DFT results

compound, symmetry, system, theory, remark, result
Ti4Mo3, C2/m, -, PBEsol, -, enthalpy of formation -0.12 eV/atom
NiAs-type PtSn, P63/mmc, "Mn substituting for Pt, 25% Mn", PBEsol, -, N(E) within ~0.4 eV of E_F 0.429 states/eV per atom; DOS spin polarization near E_F -7.99 %; net spin magnetic moment per cell 3.067 Bohr magnetons; maximum site-projected spin moment 3.172 Bohr magnetons
LaPdGaAl, R3m, -, PBEsol, -, Debye temperature derived from elastic moduli 296.2 K
ullmannite-type IrSbSe, -, "(001) surface plane, 12.4 Å film", r2SCAN, -, E_vac − E_VBM 5.07 eV
Mn2AuC, R-3m, "(11-20) surface plane, 7.2 Å film", HSE03, doubtful, electron work function 4.08 eV
ordered Mg0.25Cd0.75Se, P-43m, "Bi_Se defect, 1 in 16", PBEsol, -, substitution energy E_sub 2.89 eV
ZrSnS2Te2, Pm, -, rVV10, -, V/N 29.1 Å³ per atom
Cs2PdSeTe, Imm2, "neutral Cs interstitial, 35-atom cell, from the pure elements", r2SCAN, -, formation energy E_f 1.22 eV
muriate of potash, -, "V_Cl^0 defect, 32-atom cell, K-rich", PBEsol, -, formation energy E_f 0.47 eV
Pt2NiAl3, P-4m2, "Pd substituting for Pt, 1 in 8", HSE06, -, N(E) within ~0.4 eV of E_F 0.367 states/eV per atom
Ba2Au5Ge3, P-4m2, "V_Au^0 defect (site 4 of 4), 30-atom cell", PBEsol, -, N(E) within ~0.4 eV of E_F 0.359 states/eV per atom
Co3Si, P63/mmc, "Mg_Si defect, 1 in 6", r2SCAN, -, substitution energy E_sub 0.05 eV